DFT results

Calculations on 5-atom Ag cluster on the Ag(111) surface (minimum-energy surface-parallel geometry) with r²SCAN+rVV10 yield a shortest Ag-Ag distance within the cluster of 2.80 Å, a shortest distance to a surface Ag atom of 2.75 Å, a net Bader charge on the cluster of -0.01 e, a net Hirshfeld spin moment on the cluster of 0.0 μB and an adhesion energy against the free cluster frozen in this shape (positive if bound) of 6.68 eV.
Calculations on the clean TiC(100) surface with an adsorbed Ag_5 cluster (minimum-energy surface-parallel geometry) with r²SCAN+rVV10 yield a shortest Ag-Ag distance within the cluster of 2.72 Å, a shortest distance to a surface C atom of 2.31 Å, a net Bader charge on the cluster of 0.05 e, a net Hirshfeld spin moment on the cluster of 0.0 μB and an adhesion energy against the free cluster frozen in this shape (positive if bound) of 5.57 eV.
Calculations on Ag_6 on α-cristobalite SiO2(101) with 4.9 F/nm² (lowest in energy among the heaped or upright isomers) with r²SCAN+rVV10 yield a shortest Ag-Ag distance within the cluster of 2.65 Å, a shortest distance to a surface O atom of 2.80 Å, a net Bader charge on the cluster of 0.16 e, a net Hirshfeld spin moment on the cluster of 0.0 μB and an adhesion energy against the free cluster frozen in this shape (positive if bound) of 0.80 eV.
Calculations on an Ag cluster of 2 atoms on the Si(111) surface, each top Si site bearing a single CH3 (minimum-energy surface-parallel geometry) with r²SCAN+rVV10 (remark: the flat form may be barely stable, or a saddle) yield a shortest Ag-Ag distance within the cluster of 2.54 Å, a shortest distance to a surface H atom of 2.71 Å, a net Bader charge on the cluster of 0.04 e, a net Hirshfeld spin moment on the cluster of 0.0 μB and an adhesion energy against the free cluster frozen in this shape (positive if bound) of 0.36 eV.
Calculations on a 4-atom Ag cluster on bare β-Si3N4(0001) (lowest flat-lying form) with r²SCAN+rVV10 (remark: the surface is metastable, as it has a lower form) yield a shortest Ag-Ag distance within the cluster of 2.61 Å, a shortest distance to a surface N atom of 2.17 Å, a net Bader charge on the cluster of 0.69 e, a net Hirshfeld spin moment on the cluster of 0.9 μB and an adhesion energy against the free cluster frozen in this shape (positive if bound) of 6.77 eV.
Calculations on Ag_5 cluster on hydroxylated α-Al2O3(0001) with 15.3 bridging OH groups per nm² (lowest in energy among the heaped or upright isomers) with r²SCAN+rVV10 yield a shortest Ag-Ag distance within the cluster of 2.66 Å, a shortest distance to a surface O atom of 2.31 Å, a net Bader charge on the cluster of 0.02 e, a net Hirshfeld spin moment on the cluster of 0.8 μB and an adhesion energy against the free cluster frozen in this shape (positive if bound) of 1.98 eV.